First-principles data

When an As-on-Hf substitution in monoclinic hafnium oxide (P21/c, monoclinic) (charge -2, spin 1/2, about C1 symmetry, nucleus: O with 3 Hf at 2.05 to 2.14 Å, 2.37 Å from the atom with the most spin) is calculated with HSE06 (remark: this charge is never the stable one), the PAW-sphere p spin population of the atom is 0.022 electrons. When Fe at an interstitial site in α-quartz silica (charge +1, spin 3/2, about C2 symmetry, nucleus: O with 2 Si at 1.65 Å and 1 Fe at 2.11 Å, 2.11 Å from the atom with the most spin, mean of 2 alike) is calculated with HSE06, the PAW-sphere p spin population of the atom is 0.013 electrons. When a Sb-on-Al substitution in α-alumina (R-3c, rhombohedral) (charge -3, spin 1/2, about C1 symmetry, nucleus: O with 3 Al at 1.77 to 1.92 Å and 1 Sb at 2.12 Å, 2.12 Å from the atom with the most spin) is calculated with HSE06 (remark: this charge is never the stable one), the PAW-sphere p spin population of the atom is 0.025 electrons. When a Pt-on-Si substitution in β-silicon nitride (P63/m, hexagonal) (charge -1, spin 1/2, about C1 symmetry, nucleus: N with 2 Si at 1.71 to 1.72 Å and 1 Pt at 2.04 Å, 2.04 Å from the atom with the most spin) is calculated with HSE06, the PAW-sphere p spin population of the atom is 0.018 electrons. We ran HSE06 on the N-vacancy pair (N_O–V_O) in rutile germanium dioxide (charge +2, spin 1/2, about C2v symmetry, nucleus: O with 3 Ge at 1.88 to 1.92 Å, 2.58 Å from the atom with the most spin, mean of 4 alike) and found that its PAW-sphere p spin population of the atom is 0.020 electrons. When the Si-vacancy pair (Si_Ga–V_In) in IGZO (InGaZnO4) (P2/m, monoclinic) (Ga and Zn ordered in rows, charge -1, spin 1/2, on the In site with 6 O at a mean 2.19 Å, about C1 symmetry, nucleus: O with 1 Zn at 2.02 Å and 2 In at 2.24 Å, with the most spin) is calculated with HSE06, the PAW-sphere p spin population of the atom is 0.725 electrons.